First-principles data

1. Al2Ga2PAs3 (Fmm2, no. 42), +1.5% equibiaxial strain in (001), other strain components zero: r2SCAN+D4 energy relative to the unstrained structure 5.434 meV per atom, average of the two in-plane principal stresses (tension taken as positive) 2.560 GPa
2. Sr2TeBr2 (R-3m), +2.25% uniaxial strain along [0001], other dimensions held: HSE06+D3 (remark: without LO-TO splitting) highest optical phonon frequency at Γ 159 cm^-1
3. Ru3ScC (Pm-3m, no. 221): LAK electronic DOS in a window of about ±0.2 eV centered on the Fermi energy 0.453 states/eV per atom
4. In5ZnY (P4/mmm, no. 123): DFT-r2SCAN calculated band gap 0.00 eV
5. CdZnBa (C2/m, no. 12), in the unit cell of BaZnIn: DFT-PBEsol electronic DOS in a window of about ±0.2 eV centered on the Fermi energy 0.643 states/eV per atom, Drude ħω_p (rms average over x, y and z) 3.073 eV, ρ × λ (directional average) 25.94 10⁻¹⁶ Ω m²
6. Sr2WAlO6 (Fm-3m): PET-MAD-S 1.6 (machine-learned potential) isotropic shear modulus μ (Hill approximation) 102.6 GPa, Hill Young's modulus EH 259.3 GPa, elastic stiffness c11 310.7 GPa, elastic stiffness c12 119.7 GPa, elastic stiffness c44 107.6 GPa, max. Γ phonon freq. (computed cell) 835.3 cm^-1
7. SnS (P3m1, no. 156), (0001) biaxial strain, ε = +1.5%: r2SCAN+rVV10 (remark: doubtful: two programs disagree under rev-vdW-DF2) c-axis lattice parameter 4.453 Å
8. epsilon-Ti2N: WC electronic DOS in a window of about ±0.4 eV centered on the Fermi energy 0.519 states/eV per atom
9. AuCuO2 (R-3m, no. 166): DFT-PBEsol cell volume per atom 14.0 A^3/atom
10. MgBa2O3 (P-3m1, no. 164): DFT-PBEsol (remark: without LO-TO splitting) highest optical phonon frequency at Γ 473 cm^-1
11. Ta4GeSi7 (Pmm2, no. 25): DFT-PBEsol Debye temperature ΘD from the average sound velocity 546.9 K
12. Ti3ZrS7Se (P3m1, no. 156): r2SCAN+rVV10 formation enthalpy -1.61 eV per atom